orthorhombic CoNi4Al3 (space group Cmmm, No. 65) | SevenNet-0 (machine-learned potential) (remark: doubtful: the cell and its end members may not have kept one structure) | mixing enthalpy with respect to Cmmm Co5Al3 and Cmmm Ni5Al3 29.71 meV atom⁻¹